Simulation summary

* β-phase Si3N4 (0001) surface with areal densities of 6.0 NH2/nm² and 6.0 NH/nm², band of the N-H stretch of hydrogen-bonded NH2 bonded to Si (the lower in wavenumber of 2 such; one mode per cell) at the reacting site before the step N-Hf(NH2)(NMe2)2* + NH3 → N-Hf(NH2)2(NMe2)* + HNMe2 (earlier: Hf(NMe2)4 binds at N-H and loses NMe2 as HNMe2, then NH3 replaces the grafted group's NMe2 with NH2, releasing HNMe2), in-plane cell area of 1.5 nm²: DFT (PBEsol) (remark: not checked against measurements; rough, from few k-points) infrared intensity (per cell, summed over both in-plane directions) 320 km/mol
* S-covered Rh(100) at a coverage of 7.0 S atoms/nm², starting from the clean surface, removal of one surface atom as Rh(g), surface area of 1.15 nm² per cell: RPBE//r²SCAN+rVV10 (remark: not checked against measurements; an upper bound; its electronic state is in doubt; r2SCAN+rVV10's magnetism here may be an artefact) removal energy (at the easiest site found, with any ligands taken from the surface) 6.11 eV
* α-cristobalite SiO2(101) with 4.9 single silanols per nm², reaction O-VOCl2* + H2O + H2O → O-VOCl(OH)* + HCl + H2O (co-reactant's ligand exchange; following O-H* + VOCl3 → O-VOCl2* + HCl; the grafted V is bonded to one O of the surface), 1.63 nm² cell: r²SCAN+rVV10 length of the new V-O bond in the product 1.73 Å
* α-quartz GeO2 (P3121), Co on Ge's site: hybrid DFT (HSE06) (remark: this charge state isn't settled) distance from the Co atom to its nearest neighbour, O (charge -2) 1.93 Å, displacement of the Co atom from the lattice site (charge -2) 0.11 Å
* H interstitial in an amorphous In-W mixed oxide (In:W = 5:1 by moles of metal), independent structural model 1 with 165 atoms: HSE06 + transition-state theory with r²SCAN prefactors (remark: a learned potential made the glass; the activation energy is too high, to judge by measurements on In-Ga-Zn oxides) activation energy of the defect's diffusivity (charge +1, 100 to 400 °C) 1.31 eV, log10 of the diffusivity's Arrhenius prefactor in cm²/s (charge +1, 100 to 400 °C) -1.3
* clean m-WO3(001), etch step Br2(g) → Br (on 1 O) + Br (on 1 W) (Br2 breaking its Br-Br bond), surface area of 1.08 nm² per cell: r²SCAN+rVV10 (remark: not checked against measurements) activation barrier (from the adsorbed state) 1.57 eV, transition-state energy (relative to the separated reactants) 0.97 eV, reverse barrier 0.36 eV, overall barrier (largest rise from any state to a later one) 1.57 eV
* amorphous In-Ga oxide (In:Ga = 2:1), O atom (bonded to 2 In and 1 Ga; 3.02 Å from the defect) at an O vacancy with one H 4.1 Å away (charge -1; as H on metal; the missing O was bonded to 1 In and 2 Ga; the metals nearest to the vacant site are In at 1.6 Å, In at 1.6 Å, In at 2.9 Å, In at 3.2 Å and Ga at 3.5 Å): HSE06 on r²SCAN geometries (remark: such values missed their lab check; a learned potential made the glass; metals trap two of the electrons, and in HSE06 such forms are almost never as stable as charge +1) quadrupole coupling C_Q of ¹⁷O 4.68 MHz
* Si–Si bond cleavage in the SiGe cluster model Si(OH)3-Si(SiH3)(GeH3)2 by F⁻ in aqueous solution, 3 additional explicit H₂O, etchant at 1 mol L⁻¹, associative reaction path: B3LYP-D4/C-PCM (remark: this method missed its lab check) Gibbs energy rise at 25 °C (between the two points that set ωB97M-V's barrier) 53.6 kJ/mol
* wurtzite ZnO (P63mc), Ag on Zn's site next to Li on Zn's site, charge -1, spin 1/2, about Cs symmetry, nucleus: O with 2 Zn at 1.92 Å, 1 Ag at 2.02 Å and 1 Li at 2.09 Å, 2.02 Å from the atom with the most spin: PBEsol on HSE06 geometries isotropic ¹⁷O hyperfine coupling a -10.6 MHz, axial ¹⁷O hyperfine coupling b (A∥ = a + 2b) -31.1 MHz, quadrupole coupling eQVzz/h of ¹⁷O -3.38 MHz, net spin on the atom (in its Voronoi cell) 0.198 electrons
* silicon carbide (P63mc), P on the C sublattice at the Si-terminated core of the Frank partial dislocation of vacancy character, polytype 4H, Burgers vector b = 1/4[0001], line sense ⟨11-20⟩, fault lying in (0001), best core structure located, defects 12.3 Å apart along the core: DFT (r2SCAN) (remark: this method missed its lab check in Si) binding energy to the dislocation (positive if they attract, Fermi level 0.57 eV above the valence band) 2.18 eV, binding energy to the dislocation (positive if they attract, Fermi level 1.74 eV above the valence band) 2.18 eV
* reaction Rh(CH2CHCH)* → Rh* + CH2CHCH* on Al/Rh-terminated RhAl(110) precovered with 11.9 Al per nm², in-plane cell area 1.01 nm²: harmonic transition-state theory on optB88-vdW//rev-vdW-DF2 (remark: the same calculation in rev-vdW-DF2 missed its lab check on clean surfaces' barriers; the saddle has no imaginary mode on a rigid slab; the surface itself rearranges) log10 of the forward rate constant in s⁻¹ (200 °C) 9.1, log10 of the forward rate constant in s⁻¹ (300 °C) 9.8, log10 of the forward rate constant in s⁻¹ (400 °C) 10.3, log10 of the backward rate constant in s⁻¹ (300 °C, per site at unit coverages) 5.4
* a-InZnO (In:Zn = 1:5), O atom (bonded to 1 In and 3 Zn; 2.79 Å from the defect) at interstitial H (charge +1; as a hydroxyl; nearest metals Zn at 2.3 Å, Zn at 2.4 Å, Zn at 2.5 Å, Zn at 2.5 Å and Zn at 2.8 Å): DFT (r2SCAN) (remark: such values missed their lab check; a learned potential made the glass) quadrupole coupling C_Q of ¹⁷O -1.80 MHz, field-gradient asymmetry η 0.41
* interstitial O near the interface of amorphous HfO2 on amorphous Al2O3, 5.1 Å into the amorphous Al2O3 from interface 2, bonded to 2 O at charge +2, bonded to 3 Al at charge -2: DFT (r2SCAN) (remark: one site in one model; one charge is only metastable; the glass itself may hold the carrier; includes a wider rearrangement of the stack; the defect moves or rebonds away from this site; not converged with the cell's size; the same calculation in HSE06 missed its lab check) transition level above valence band of amorphous HfO2 (-1/-2) -0.14 eV
* a-InZnO (In:Zn = 1:3), O atom (bonded to 1 In and 3 Zn; 2.95 Å from the defect) at an O vacancy (charge +2; the missing O was bonded to 2 In and 1 Zn; nearest metals In at 2.4 Å, In at 2.4 Å, Zn at 2.7 Å, Zn at 3.0 Å and Zn at 3.4 Å): HSE06 on r²SCAN geometries (remark: such values missed their lab check; a learned potential made the glass) quadrupole coupling C_Q of ¹⁷O -3.77 MHz
* Hf0.5Zr0.5O2 in the tetragonal P42/nmc structure with Se substituted on 1.56% of the anion sites, relaxed lattice parameters and positions (zero stress), one Hf16Zr16O63Se SQS, no configurational averaging: DFT (LDA) (remark: not checked against measurements; the tetragonal cell is distorted, and is tetragonal only on average) mean optical permittivity 5.48
* zinc-blende ZnSe (F-43m), Ge on Zn's site, net spin 1 μB at charge +1 and 0 μB at charge 0: hybrid DFT (HSE06) (remark: such energies were too low in their lab check) vertical emission energy if radiative (electron capture at charge +1) 0.67 eV, vertical photoionization energy (electron release from charge 0) 1.53 eV, vertical emission energy if radiative (hole capture at charge 0) 0.89 eV, vertical photoionization energy (hole release from charge +1) 1.76 eV